DFT results

At the rev-vdW-DF2 level, O loss from MoOCl4* to give MoCl4* and O* on the Si-terminated (110) facet of Mo3Si already carrying 17.7 Mo adatoms per nm² (A = 1.35 nm²) (remark: the saddle has no imaginary mode on a rigid slab; a reactant or product has no intact minimum) shows a Mo-O distance in the transition state (breaking bond) of 2.93 Å, a net Bader charge on the adsorbate in the transition state of -2.32 e and a zero-point correction to the forward barrier of -0.01 eV.